First-principles data

Compound	Symmetry	Case	Method	Remark	Result
monoclinic Pb3Zr2TiO9	Cm	-	DFT-r2SCAN	signs depend on the cell's orientation	EO coefficient r53 10.6 pm/V; EO coefficient r11 10.0 pm/V; EO coefficient r33 -8.08 pm/V; EO coefficient r23 -5.60 pm/V; EO coefficient r42 -5.02 pm/V; EO coefficient r31 4.03 pm/V
TlAlSe2	I4/mcm	-	r2SCAN+rVV10	-	shortest Al–Se bond length 2.41 Å; first-neighbor distance r(Tl–Tl) 3.17 Å
CdAl4Sb4S	R3m	at 300 K	r2SCAN+rVV10	-	50% thermal conductivity accumulation frequency at 100 nm grain size 68 cm^-1; 90% thermal conductivity accumulation frequency at 100 nm grain size 110 cm^-1
PtIn6Ga2O8	Fm-3m	-	DFT-r2SCAN	-	Pt RMS displacement per axis at 298 K 0.058 Å; In RMS displacement per axis at 298 K 0.075 Å; Ga RMS displacement per axis at 298 K 0.068 Å; O RMS displacement per axis at 298 K 0.078 Å